Simulation summary

HSE06 on r²SCAN geometries gives the 108 O atoms in amorphous oxide of In and Ga in the atomic ratio 2:1 (defect-free quenched configuration #6) (remark: such values missed their lab check; a learned potential made the glass) an overall mean magnitude of the ¹⁷O NMR quadrupolar coupling C_Q of 3.97 MHz, a ¹⁷O QCC C_Q (mean magnitude over the 58 oxygen atoms coordinated to 3 metal centers) of 5.10 MHz and a ¹⁷O QCC C_Q (mean magnitude over the 50 oxygen atoms coordinated to 4 metal centers) of 2.66 MHz.

r2SCAN meta-GGA predicts that the 98 O atoms in amorphous In-Ga-Zn oxide (In:Ga:Zn = 3:1:1) (defect-free, quenched sample 7) (remark: such values missed their lab check; a learned potential made the glass) has an overall mean magnitude of the ¹⁷O NMR quadrupolar coupling C_Q of 3.32 MHz, a ¹⁷O QCC C_Q (mean magnitude over the 35 oxygen atoms coordinated to 3 metal centers) of 4.84 MHz and a ¹⁷O QCC C_Q (mean magnitude over the 62 oxygen atoms coordinated to 4 metal centers) of 2.49 MHz.

HSE06 on r²SCAN geometries predicts that the 78 O atoms in amorphous oxide of Ga and Zn in the atomic ratio 1:5 (defect-free quenched configuration #4) (remark: such values missed their lab check; a learned potential made the glass) has an overall mean magnitude of the ¹⁷O NMR quadrupolar coupling C_Q of 3.15 MHz, a ¹⁷O QCC C_Q (mean magnitude over the 25 oxygen atoms coordinated to 3 metal centers) of 4.64 MHz and a ¹⁷O QCC C_Q (mean magnitude over the 53 oxygen atoms coordinated to 4 metal centers) of 2.44 MHz.